| Formula | System | Method | Remark | Upper bound on log10(k∞/s⁻¹) at 200 °C | Upper bound on log10(k∞/s⁻¹) at 300 °C | Upper bound on log10(k∞/s⁻¹) at 400 °C |
|---|---|---|---|---|---|---|
| gas-phase reaction In(CH2SiMe3)Cl2 → InCl2 + CH2SiMe3 | - | a collision-limit estimate on ωB97M-V//PBE0-D3(BJ) | not checked against measurements | -10.3 | -5.0 | -1.3 |
| the gas-phase reaction ZrCl2(NH2)2 → ZrCl2(NH2) + NH2 | - | a collision-limit estimate on ωB97M-V//PBE0-D3(BJ) | not checked against measurements | -27.7 | -19.8 | -14.3 |
| the gas-phase reaction SnH2F2 → SnHF2 + H | - | a collision-limit estimate on ωB97M-V//PBE0-D3(BJ) | not checked against measurements | -16.6 | -10.8 | -6.6 |
| gas-phase reaction [InCl2(NMe2)]2 → 2 InCl2(NMe2) | - | a collision-limit estimate on ωB97M(2)//PBE0-D3(BJ) | not checked against measurements | -7.5 | -2.7 | 0.7 |
| gas-phase reaction Ir(allyl)(cod) → Ir(cod) + allyl | cod: 1,5-cyclooctadiene | a collision-limit estimate on r2SCAN-D4//PBE0-D3(BJ) | not checked against measurements | -20.0 | -13.0 | -8.1 |
| gas-phase reaction PMe2Ph → PMe2 + Ph | - | a collision-limit estimate on PBE0-D3(BJ) | not checked against measurements | -18.3 | -11.8 | -7.2 |
| the gas-phase reaction Si(OiPr)4 → Si(OiPr)3 + OiPr | - | a collision-limit estimate on CCSD(T)//PBE0-D3(BJ) | not checked against measurements | -38.3 | -27.9 | -20.5 |
| gas-phase reaction Co(vtms)(CO)2(NO) → Co(vtms)(CO)(NO) + CO | vtms: vinyltrimethylsilane | a collision-limit estimate on ωB97M(2)//PBE0-D3(BJ) | not checked against measurements; the functionals disagree widely; far from the other functionals | -2.2 | 1.4 | 3.8 |